Computed values

Task: estimate the r²SCAN molecular dynamics result for the recoil ejection of SiF from the surface of (111) face of silicon with F at a coverage of 2.6 nm⁻² substituting for Cl in an original termination of one Cl per outermost atom (one run with SiF recoiling as a unit at an initial 7.731 eV along the outward normal, bound to the surface by 3 Si–Si bonds, its Si starting 2.06 Å below the uppermost atom, 1.15 nm² supercell at 0 K).
Answer: kinetic energy of the SiF along the normal (at 109.73 fs) 1.06 eV and kinetic energy of the SiF along the normal (at 135.88 fs) 0.90 eV